DFT results

According to DFT-r2SCAN, Hf<sub>2</sub>Fe<sub>2</sub>Cu (space group C2/c) has an average distance between Hf and its 15 nearest neighbours of 2.951 Å.